Calculated properties

Crystal & Symmetry & Case & Method & Result \\
\hline
Sr$_2$TaNO$_3$ & #71 & P = 4 GPa & vdW-DF2 & calculated min. direct gap 0.710 eV \\
LiHf$_2$N$_3$ & #164 & - & HSE06 & calculated min. direct gap 3.803 eV; directionally averaged hole effective mass (harmonic mean) 0.720 mₑ \\
BNH$_5$F & #36 & - & HLE17 & calculated min. direct gap 8.064 eV \\
TiSiC$_2$ & #26 & - & r2SCAN50 & calculated min. direct gap 4.008 eV \\